DFT results

Within HSE06, near-interface C_O plus H in an a-SiO<sub>2</sub>/a-InGaZnO<sub>4</sub> stack (1.7 Å into the amorphous InGaZnO4 from interface 1) (remark: one site in one model; the passivant doesn't stay bonded at the defect) is found to have a net spin moment of the cell at charge +4 of 1 Bohr magnetons and a max. Hirshfeld spin per atom (O, q = +4) of 0.30 Bohr magnetons.

a missing oxygen atom near the interface of o-HfO<sub>2</sub>(100) on a-Al<sub>2</sub>O<sub>3</sub> (4.2 Å into the amorphous Al2O3 from interface 1, at a site bonded to 3 Al) was studied in HSE06 (remark: one site in one model), where its net spin moment of the cell at charge +2 equals 0.00 Bohr magnetons and its R<sub>min</sub>(Al-Al) across the vacancy (charge +2) equals 3.35 angstrom.

Within HSE06, a Si dangling bond (backed by two O and one Si) with added O near the interface of SiO2 on Si0.75Ge0.25(110) strained to Si (1.4 Å into the amorphous SiO2 from interface 1) (remark: one site in one model; the passivant also bonds to other atoms) is found to have a net spin moment of the cell at charge -1 of 0.00 Bohr magnetons, a shortest bond length of the O atom, to Si, charge state -1 of 1.596 angstrom and an atomic charge of O in the intrinsic atomic orbital basis, charge state -1 of -0.92 e.

V_As near the HfO<sub>2</sub>/InAs(001) interface (In-terminated InAs) (8.1 Å into the InAs from interface 1, the upper cation-terminated (001) face of InAs against HfO2, at a site bonded to 4 In) was studied in HSE06 (remark: one site in one model), where its net spin moment of the cell at charge -1 equals 0.00 Bohr magnetons and its R<sub>min</sub>(In-In) across the vacancy (charge -1) equals 3.11 angstrom.

As on Ga's site near the interface of Al2O3 on cation-terminated In0.5Ga0.5As(001) (6.5 Å into the In0.5Ga0.5As from interface 1, the upper cation-terminated (001) face of In0.5Ga0.5As against Al2O3, at a site bonded to 4 As) was studied in HSE06 (remark: one site in one model), where its net spin moment of the cell at charge 0 equals 0.00 Bohr magnetons, its shortest bond length of the As atom, to As, charge state 0 equals 2.517 angstrom and its atomic charge of As in the intrinsic atomic orbital basis, charge state 0 equals 0.21 e.

a Si dangling bond (backed by three Si) with P in place of the Si near the interface of nitrided SiO2 on Si(001) (1.4 Å into the Si from interface 1) was studied in HSE06 (remark: one site in one model), where its net spin moment of the cell at charge 0 equals 0.00 Bohr magnetons, its shortest bond length of the P atom, to Si, charge state 0 equals 2.288 angstrom and its atomic charge of P in the intrinsic atomic orbital basis, charge state 0 equals -0.26 e.

Within HSE06, Fe_Pd in a penta-PdSe<sub>2</sub> single layer without substrate (remark: such sites, shapes and spins missed their lab check) is found to have a total spin magnetization for charge state +1 of 3 Bohr magnetons, a shortest Fe–Se bond length, charge state +1 of 2.45 angstrom, a net atomic charge of Fe from Bader analysis, charge state +1 of 0.97 e, a total spin magnetization for charge state 0 of 4 Bohr magnetons, a shortest Fe–Se bond length, charge state 0 of 2.55 angstrom and a net atomic charge of Fe from Bader analysis, charge state 0 of 1.02 e.

Within HSE06, a Ga vacancy near the SiO<sub>2</sub>/GaN(1-100) interface (1.5 Å into the GaN from interface 2, at a site bonded to 4 N) (remark: one site in one model) is found to have a net spin moment of the cell at charge -1 of 2 Bohr magnetons, a R<sub>min</sub>(N-N) across the vacancy (charge -1) of 3.51 angstrom and a max. Hirshfeld spin per atom (N, q = -1) of 0.77 Bohr magnetons.

Within HSE06, a dangling Si bond with mixed Si2O back-bonding and added S, near the interface of HfO<sub>2</sub>/SiO<sub>2</sub> on Si(001) (0.5 Å into the Si from interface 4, the lower (001) face of Si against SiO2) (remark: one site in one model; the passivant also bonds to other atoms; its rebonding leaves an atom further out short of a bond) is found to have a net spin moment of the cell at charge +1 of 0.00 Bohr magnetons, a shortest bond length of the S atom, to Si, charge state +1 of 2.144 angstrom and an atomic charge of S in the intrinsic atomic orbital basis, charge state +1 of -0.39 e.

a single H atom on a freestanding 1H-WSe<sub>2</sub> monolayer with one Se vacancy in the top surface (where it lands from above) was studied in RPBE-D3(0) on r²SCAN+rVV10 geometries, where its total spin moment M<sub>s</sub> equals 1 Bohr magnetons.

interstitial O near the a-La<sub>2</sub>O<sub>3</sub>/a-SiO<sub>2</sub> interface (4.8 Å into the amorphous SiO2 from interface 2, bonded to 1 O + 1 Si at charge 0, bonded to 2 Si at charge -2) was studied in HSE06 (remark: one site in one model; the defect moves or rebonds away from this site; its depth differs with its charge), where its net spin moment of the cell at charge -2 equals 0.00 Bohr magnetons, its shortest bond length of the O atom, to Si, charge state -2 equals 1.607 angstrom and its atomic charge of O in the intrinsic atomic orbital basis, charge state -2 equals -0.94 e.

a regular Hf atom (as a self-trapping site) near the interface of HfO2/SiO2 on Si0.75Ge0.25(001) strained to Si (0.7 Å into the amorphous SiO2 from interface 2, the first interface of SiO2 with HfO2, at a site bonded to 5 O) was studied in HSE06 (remark: one site in one model), where its net spin moment of the cell at charge 0 equals 0.00 Bohr magnetons.

Within HSE06, V_O near the Al<sub>2</sub>O<sub>3</sub>/InAs(001) interface (In-terminated InAs) (0.2 Å into the InAs from interface 2, the lower cation-terminated (001) face of InAs against Al2O3, at a site bonded to 1 Al + 2 In) (remark: one site in one model) is found to have a net spin moment of the cell at charge 0 of 0.00 Bohr magnetons and a R<sub>min</sub>(In-In) across the vacancy (charge 0) of 2.97 angstrom.

Within HSE06, Zn-on-Al substitutional defect near the amorphous Al<sub>2</sub>O<sub>3</sub>/amorphous In<sub>3</sub>GaZn<sub>2</sub>O<sub>8</sub> heterointerface (4.8 Å into the amorphous Al2O3 from interface 2, at a site bonded to 5 O) (remark: one site in one model) is found to have a net spin moment of the cell at charge -1 of 0.00 Bohr magnetons, a shortest bond length of the Zn atom, to O, charge state -1 of 1.913 angstrom and an atomic charge of Zn in the intrinsic atomic orbital basis, charge state -1 of 1.57 e.

interstitial F near the interface of amorphous Al2O3 on amorphous InGaZn4O7 (7.0 Å into the amorphous InGaZn4O7 from interface 1, bonded to 1 In + 1 Zn at charge +1, bonded to 1 In + 1 Zn at charge -1) was studied in HSE06 (remark: one site in one model), where its net spin moment of the cell at charge 0 equals 1 Bohr magnetons, its shortest bond length of the F atom, to Zn, charge state 0 equals 2.049 angstrom, its atomic charge of F in the intrinsic atomic orbital basis, charge state 0 equals -0.67 e and its max. Hirshfeld spin per atom (O, q = 0) equals 0.66 Bohr magnetons.

O vacancy close to the GaN(0001)/HfO<sub>2</sub> interface (1.9 Å into the amorphous HfO2 from interface 2, the N face, (000-1), of GaN against HfO2, at a site bonded to 2 Hf) was studied in HSE06 (remark: one site in one model), where its net spin moment of the cell at charge +1 equals 1 Bohr magnetons, its R<sub>min</sub>(Hf-Hf) across the vacancy (charge +1) equals 3.17 angstrom and its max. Hirshfeld spin per atom (Hf, q = +1) equals 0.34 Bohr magnetons.

Within HSE06, the Ga_Si defect near the interface of SiO<sub>2</sub> with the polar faces of Al<sub>0.25</sub>Ga<sub>0.75</sub>N (5.8 Å into the amorphous SiO2 from interface 2, the N face, (000-1), of Al0.25Ga0.75N against SiO2, at a site bonded to 4 O) (remark: one site in one model) is found to have a net spin moment of the cell at charge -1 of 0.00 Bohr magnetons, a shortest bond length of the Ga atom, to O, charge state -1 of 1.805 angstrom and an atomic charge of Ga in the intrinsic atomic orbital basis, charge state -1 of 1.23 e.

C on Hf's site near the interface of monoclinic HfO2(001) on amorphous SiO2 (0.4 Å into the monoclinic HfO2 from interface 2, at a site bonded to 7 O) was studied in HSE06 (remark: one site in one model), where its net spin moment of the cell at charge -1 equals 1 Bohr magnetons, its shortest bond length of the C atom, to O, charge state -1 equals 1.237 angstrom, its atomic charge of C in the intrinsic atomic orbital basis, charge state -1 equals 0.78 e and its max. Hirshfeld spin per atom (Hf, q = -1) equals 0.44 Bohr magnetons.

interstitial O near the interface of amorphous HfO2 on amorphous InGa3Zn2O8 (1.1 Å into the amorphous InGa3Zn2O8 from interface 1, bonded to 1 Hf + 1 O at charge +2, bonded to 1 Ga + 1 Hf + 1 In at charge -2) was studied in HSE06 (remark: one site in one model), where its net spin moment of the cell at charge -2 equals 0.00 Bohr magnetons, its shortest bond length of the O atom, to Ga, charge state -2 equals 1.889 angstrom and its atomic charge of O in the intrinsic atomic orbital basis, charge state -2 equals -0.78 e.

a Ga dangling bond with N_3 back-bonding and an added H, near the Si<sub>3</sub>N<sub>4</sub>-on-GaN(1-100) interface (0.6 Å into the GaN from interface 1) was studied in HSE06 (remark: one site in one model), where its net spin moment of the cell at charge 0 equals 0.00 Bohr magnetons.

Within HSE06-D3(BJ) on r²SCAN+rVV10 geometries, a single Cl atom on free-standing monolayer h-BN with a four-atom hole (one N and its three neighbours) whose 6 edge atoms are each terminated by one H (at the transition state for passing through) is found to have a total spin moment M<sub>s</sub> of 1 Bohr magnetons and a theoretical E<sub>g</sub> at Γ (74-atom periodic sheet) of 1.05 eV.

one Br atom on free-standing monolayer h-BN with an O-substituted single B vacancy (its 3 rim atoms replaced by O) (at the transition state for passing through) was studied in r²SCAN+rVV10 (remark: bonds of the sheet break open), where its total spin moment M<sub>s</sub> equals 1 Bohr magnetons.

Within HSE06, interstitial H near the interface of amorphous Al2O3 on bixbyite In2O3(001) (2.1 Å into the amorphous Al2O3 from interface 1, bonded to 1 O at charge +1, bonded to 1 Al at charge -1) (remark: one site in one model) is found to have a net spin moment of the cell at charge -1 of 0.00 Bohr magnetons, a shortest bond length of the H atom, to Al, charge state -1 of 1.647 angstrom and an atomic charge of H in the intrinsic atomic orbital basis, charge state -1 of -0.28 e.

Within HSE06, the Si dangling bond backed by Si_2O, with added CH<sub>3</sub>, in the interface region of HfO<sub>2</sub> on a Si(001) substrate (0.5 Å into the Si from interface 1, the upper (001) face of Si against HfO2) (remark: one site in one model) is found to have a net spin moment of the cell at charge 0 of 0.00 Bohr magnetons.